Calculated properties

Calculations on W$_{Bi}$ in BiLuO$_{6}$Sr$_{2}$ (#148) (1 in 4) with r2SCAN (remark: doubtful: two programs disagree under PBEsol) yield a substitution energy of -5.0 eV.
Calculations on Al$_{Sn}$ in Cd$_{3}$Se$_{4}$Sn (#121) (1 in 4) with PBEsol yield a substitution energy of -0.6 eV.
Calculations on Ir$_{Si}$ in Ni$_{2}$Si$_{2}$Zr (#139) (1 in 10) with r2SCAN yield a substitution energy of 1.8 eV.
Calculations on As substituting for O in MgLa2GeO6 (R-3) (1 in 18) with HSE06 yield a substitution energy of 7.9 eV.
Calculations on In$_{Ga}$ (site 2 of 2) in CuGa$_{2}$Rh$_{4}$Zn (#123) (1 in 8) with r2SCAN yield a substitution energy of 0.8 eV.
With vdW-DF2, we obtain for Bi$_{Te}$ (site 1 of 2) in NbSe$_{6}$Te$_{2}$W$_{3}$ (#156) (1 in 6) (remark: doubtful: it includes the strain energy of another functional's geometry) a substitution energy of 1.5 eV.
With TM, we obtain for Pb$_{Si}$ (site 1 of 8) in CGeSi$_{8}$ (#160) (1 in 32) (remark: doubtful: it includes the strain energy of another functional's geometry) a substitution energy of 2.0 eV.
Calculations on Zn substituting for Ga (site 4 of 6) in Ga6N3P2As (Pm) (1 in 12) with r2SCAN yield a substitution energy of 0.6 eV.
With r2SCAN+D3(BJ), we obtain for P$_{O}$ (site 1 of 6) in O$_{12}$Y$_{4}$Zr$_{3}$ (#2) (1 in 24) (remark: doubtful: it includes the strain energy of another functional's geometry) a substitution energy of 7.1 eV.
Calculations on Ge$_{As}$ (site 2 of 5) in As$_{5}$BGa$_{2}$In$_{2}$ (#8) (1 in 15) with vdW-DF3-opt1 (remark: doubtful: it includes the strain energy of another functional's geometry) yield a substitution energy of 0.7 eV.
With SevenNet-0 (machine-learned potential), we obtain for F$_{O}$ (site 4 of 5) in AlO$_{5}$ScTi (#36) (1 in 30) a substitution energy of -0.5 eV.
Calculations on Mo$_{Zr}$ (next to 12 Cr, 3 Ta and 1 Zr) in Cr$_{8}$TaZr$_{3}$ (#8) (1 in 9) with r2SCAN+rVV10 yield a substitution energy of 0.4 eV.
Calculations on Fe$_{Mn}$ in Mg$_{3}$MnO$_{4}$ (#65) (1 in 8) with PBEsol yield a substitution energy of 1.0 eV.
Calculations on Ni substituting for Co (next to 10 Co and 2 Hf) in HfCo8 (I4/mmm) (1 in 24) with PBEsol yield a substitution energy of -0.1 eV.
With PBEsol, we obtain for Ni substituting for Cu in Y2PdCuAl4 (Amm2) (1 in 4) a substitution energy of -0.6 eV.
With PET-OMAD-S (machine-learned potential), we obtain for C substituting for P in Ba2ScP2 (C2/c) (1 in 12) a substitution energy of 2.8 eV.
With PBEsol+D3, we obtain for Br$_{I}$ (next to 1 Ca and 2 Sr) in CaI$_{4}$Sr (#10) (1 in 16) (remark: doubtful: it includes the strain energy of another functional's geometry) a substitution energy of -0.5 eV.
Calculations on Cd$_{Ag}$ in AgCoRu$_{6}$ (#123) (1 in 4) with PBEsol yield a substitution energy of -0.1 eV.
Calculations on Ga$_{Zn}$ in AsIn$_{3}$Te$_{4}$Zn (#1) (1 in 4) with HSE06 (remark: doubtful: it includes the strain energy of another functional's geometry) yield a substitution energy of 1.0 eV.
Calculations on Ge substituting for Si in Lu2SiO5 (P21/c) (1 in 4) with PBEsol yield a substitution energy of 3.5 eV.
With r2SCAN+D3(BJ)-ATM, we obtain for Sn$_{Zr}$ in ZrS$_{3}$ (zirconium trisulphide) (#11) (1 in 8) a substitution energy of 5.1 eV.
With vdW-DF-cx, we obtain for Al$_{Ge}$ in Ca$_{2}$GeS$_{4}$ (#40) (1 in 4) (remark: doubtful: it includes the strain energy of another functional's geometry) a substitution energy of -0.4 eV.
Calculations on Ge$_{Ga}$ in Al$_{3}$Ga$_{2}$InP$_{6}$ (#1) (1 in 6) with HSE06 (remark: doubtful: it includes the strain energy of another functional's geometry) yield a substitution energy of 2.1 eV.
With PET-MAD-S 1.6 (machine-learned potential), we obtain for Sn$_{Bi}$ in BBi$_{2}$Pd$_{6}$ (#225) (1 in 8) a substitution energy of -0.8 eV.